Simulation summary

gaseous NHtBu⁺, rearranged, cation of: tert-butylaminyl radical by ωB97M-V//ωB97X-D3(BJ) -> spin multiplicity of the ground state 1
gaseous Ru(acac)2⁻, anion of: bis(acetylacetonato)ruthenium by ωB97M-V//ωB97X-D3(BJ) -> spin multiplicity of the ground state 2
gaseous Ni(OH)(acac)⁻, anion of: (acetylacetonato)(hydroxo)nickel by ωB97M-V//ωB97X-D3(BJ) -> spin multiplicity of the ground state 2
gaseous CH3OO⁺, cation of: methylperoxyl radical by ωB97M-V//ωB97X-D3(BJ) (remark: the ion is at best metastable) -> spin multiplicity of the ground state 3
gaseous TaBr2, name: tantalum dibromide by ωB97M-V//ωB97X-D3(BJ) (remark: a ground state's spin is unsure) -> spin multiplicity of the ground state 4
gaseous C6F5⁻, anion of: pentafluorophenyl radical by ωB97M-V//ωB97X-D3(BJ) -> spin multiplicity of the ground state 1
gaseous SnH2Br⁺, cation of: bromodihydridotin by ωB97M-V//ωB97X-D3(BJ) -> spin multiplicity of the ground state 1
gaseous NiHF by ωB97M-V//PBE0-D3(BJ) -> ground-state spin multiplicity 3